DFT results

compound, system, method, remark, energy relative to the polar form [meV per 8-atom cell]
"2D TiOF₂ (monolayer, NbOI₂ prototype)", "paraelectric reference structure, lattice constants of the ferroelectric phase", r2SCAN, not checked against measurements; the polar form is unstable, 234.02
2D TaOBrI of NbOI₂ type with alternating Br–I bridge order and metal pairing across Br, "in a form with the metals paired across the other halogen, from a polar start, on its own relaxed lattice", PBEsol, not checked against measurements; it has no polar well, 48.49
one-monolayer-thick NbOI₂ nanosheet adopting the NbOI₂ structure type, "at -2% strain along the halogen-bridged axis with the other axis held, in a form with the cell's two metals shifted opposite ways, on the polar form's lattice", r2SCAN, not checked against measurements, 5.57
Janus monolayer NbOFCl of NbOI₂ type with F on top and Cl on the bottom, "paraelectric phase, fully relaxed", LDA, not checked against measurements; it has no polar well, -0.01